DFT results

Sr2Zn3AlGe4 (P-4m2, #115) by r2SCAN -> L* (CIELAB colour) 76, color coordinate a* -1, colour coordinate b* -4, CIELAB chroma C* 4
C10H10N2O (P-1, #2) by r2SCAN+rVV10 shifted to the HSE06 gap -> direct absorption onset at α = 1 μm⁻¹ 3.71 eV, theoretical absorption onset relative to the band gap 0.02 eV, direct absorption onset at α = 10 μm⁻¹ 3.76 eV, direct optical absorption coefficient α at λ = 589 nm 0.00 per μm, ideal PCE at 0.5 μm absorber thickness (direct transitions only) 0.5 %
La2Mg3Ni2In (Cm) by r2SCAN -> number of electrons in occupied 5s states per In atom 1.3, EF-referenced center of mass of the occupied In 5s partial DOS -5.87 eV, number of electrons in occupied 5p states per In atom 2.7, EF-referenced center of mass of the occupied In 5p partial DOS -2.16 eV
Cr3GeC2 (P63/mmc, #194) by r2SCAN -> number of electrons in occupied 3d states per Cr atom 5.0, EF-referenced center of mass of the occupied Cr 3d partial DOS -2.74 eV, number of electrons in occupied 4s states per Ge atom 1.5, EF-referenced center of mass of the occupied Ge 4s partial DOS -8.93 eV, number of electrons in occupied 4p states per Ge atom 2.8, EF-referenced center of mass of the occupied Ge 4p partial DOS -3.79 eV
C11H7NO2 (P-1, #2) by r2SCAN+rVV10 -> hull distance 343 meV/atom, E_coh per atom 5.35 eV atom⁻¹, calculated density 1.50 g/cc
Rb2MnCl4 (I4/mmm) by r2SCAN+U+rVV10 -> Néel temperature 49 K, T_MFA 123 K, asymptotic Curie temperature -135 K, magnon bandwidth 13 meV, max. magnon speed 6.8 km s⁻¹; vs observed: Néel temperature 56 K (tetragonal)
CsEuO2 (P63/mmc) by r2SCAN shifted to the HSE06 gap -> direct absorption onset at α = 1 μm⁻¹ 3.66 eV, theoretical absorption onset relative to the band gap 0.55 eV, direct absorption onset at α = 10 μm⁻¹ 3.77 eV, direct optical absorption coefficient α at λ = 589 nm 0.00 per μm, ideal PCE at 0.5 μm absorber thickness (direct transitions only) 0.8 %
Rb2PuCl5 (Pnma) by r2SCAN+rVV10 -> compression modulus 22 GPa